First-principles data

Q: What does DFT (r2SCAN) give for a Ga atom (bonded to 5 O; 3.10 Å from the defect) at interstitial H (charge -1; as a hydroxyl; nearest metals Ga at 2.4 Å, In at 2.8 Å, Ga at 2.9 Å, Ga at 3.1 Å and Ga at 3.4 Å) in amorphous In-Ga-O with In:Ga = 1:2 (remark: not checked against measurements; a learned potential made the glass; metals trap two of the electrons, and in HSE06 such forms are almost never as stable as charge +1; without the cell's charged background, about 0.2 eV higher per unit of positive charge; with the core hole its sign may differ)?
A: The initial-state ΔBE(Ga 1s) vs. the Ga mean in the defect-free film is 0.15 eV and the defect-induced initial-state shift in the Ga 1s binding energy of the same atom is 0.04 eV.

Task: estimate the DD-r2SCAN result for the vacancy–P complex (V_N–P_Si) in β-Si3N4 (N site, CN = 3 (Si), d_avg = 1.74 Å, M = 0 μB (q = 0), 1 μB (q = -1)) (remark: one charge is never the lowest (negative U); such values missed their lab check).
Answer: lattice relaxation energy in charge state 0, starting from the relaxed structure of charge state -1 1.16 eV, dimensionless Huang–Rhys coupling constant S for the defect relaxing in charge state 0 from its charge -1 geometry 20, effective phonon frequency ħΩ for charge state 0 in the 0/-1 configuration coordinate diagram 51 meV, lattice relaxation energy in charge state -1, starting from the relaxed structure of charge state 0 1.06 eV, dimensionless Huang–Rhys coupling constant S for the defect relaxing in charge state -1 from its charge 0 geometry 19 and effective phonon frequency ħΩ for charge state -1 in the 0/-1 configuration coordinate diagram 50 meV

Task: estimate the r2SCAN-D4/SMD//B3LYP-D4 result for the Ge-Ge bond scission of the Ge model cluster Ge(GeH3)2(OH)-GeH3 by HF in the presence of H3O⁺ in water (3 additional explicit water molecules, 1 M preassociated etchant, direct pathway without an adduct, not the lowest pathway found) (remark: this method missed its lab check; ωB97M-V's barriers for Ge and SiGe are far above those from measured etch rates).
Answer: free energy of activation ΔG_act (25 °C, max. rise from reactants or any prior minimum) 151.8 kJ mol⁻¹

Q: What does HSE06 on r2SCAN geometries give for Cu on Si's site at the Si core of the basal 90° Shockley partial in SiC (P63mc) (4H polytype, Burgers vector 1/3⟨1-100⟩, line along ⟨11-20⟩, glide plane (0001), core structure: glide set, with the single-period reconstruction, one defect per 12.3 Å of line) (remark: the same calculation in r2SCAN missed its lab check in Si)?
A: The dislocation binding energy of the defect with charge -1, positive if attractive is 2.93 eV, the dislocation binding energy of the defect with charge +1, positive if attractive is 4.31 eV and the dislocation binding energy of the defect with charge 0, positive if attractive is 3.10 eV.